Task: estimate the GGA-PBEsol result for bismuth copper palladium sulfide (BiCuPdS3) (space group P212121, orthorhombic) (carriers: holes, per-atom: 0.1).
Answer: superconducting temperature with 0.1 holes per atom 1.0 K, superconducting temperature by anisotropic theory with 0.1 holes per atom 1.1 K, electron-phonon coupling λ with 0.1 holes per atom 0.47 and logarithmic mean energy of the phonons that couple with 0.1 holes per atom 11.4 meV

Q: What does r²SCAN give for scandium iridium germanide (ScIrGe) (space group Pnma, orthorhombic)?
A: The magnetic moment is 0.00 μB per atom.